Computed values

compound, system, method, remark, "ΔE_seg for the preferred segregation site, vs an interstitial site in bulk CoSi (<0 = bound) [eV]"
B interstitial at the coincidence-site-lattice interface between B20 CoSi(001) and N-terminated TiN(111), "area per solute 1.15 nm², supercell with 6:15 surface cells, rotation angle 0°, in-plane strains in TiN of 1.5% and -2.4%", PBEsol, "not checked against measurements; an idealized interface, with no sites tried inside the TiN; the interface was relaxed in a higher electronic state", -3.27